Computed values

[PBEsol] CoTi (Pm-3m): cell length a = 2.937 Å, density = 7.002 g cm⁻³, mean nearest-neighbor separation = 2.543 Å, shortest interatomic distance d_min = 2.543 Å [experiment: a = 2.994 Å (cubic)]
[PBEsol] Ge1 Si1 Ti1 V1 (No. 6), gallium on the germanium site, -0.8% biaxial strain in the (010) plane (indexed on the ordered cell), 1 in 6: cell length a = 2.778 Å, b = 3.708 Å, c-axis length = 5.601 Å, average nearest-neighbor distance at the 12-coordinate dopant site = 2.738 Å, change in average atomic volume = 0.227 %
[r2SCAN] C3 Hf2 Ta1 (No. 71): cell length a = 3.231 Å, b = 4.566 Å, c-axis length = 9.707 Å, density = 13.31 g cm⁻³, mean nearest-neighbor separation = 2.270 Å, shortest interatomic distance d_min = 2.257 Å
[PBE] vacancy-ordered double perovskite Cs2SnCl6: cell length a = 10.73 Å [experiment: a = 10.35 Å (K2PtCl6 type)]
[PBEsol] Cl2 Cu1 Na1 (No. 156): cell length a = 3.930 Å, c-axis length = 6.797 Å, density = 2.875 g cm⁻³, mean nearest-neighbor separation = 2.378 Å, mean separation ⟨d⟩ between sodium and its 4 closest neighbors = 2.600 Å
[LDA] C1 Co2 (No. 58), phosphorus on the carbon site, with 25% phosphorus: cell length a = 3.801 Å, b = 4.791 Å, c-axis length = 3.030 Å, average nearest-neighbor distance at the 6-coordinate dopant site = 2.166 Å, change in average atomic volume = 5.443 %
[PBE] Ag1 Cl2 Na1 (No. 10), selenium on the chlorine site (site 3 of 4), 1/12 substitution: cell length a = 7.043 Å, b = 3.922 Å, c-axis length = 9.914 Å, average nearest-neighbor distance at the 6-coordinate dopant site = 2.765 Å, change in average atomic volume = 1.196 %
[PBEsol] Mg2BeZn2S5 (R3m), Cl substituting for S (next to 1 Be and 3 Zn), 1 in 20: cell length a = 3.799 Å, c-axis length = 47.11 Å, average nearest-neighbor distance at the 4-coordinate dopant site = 2.454 Å, change in average atomic volume = 0.964 %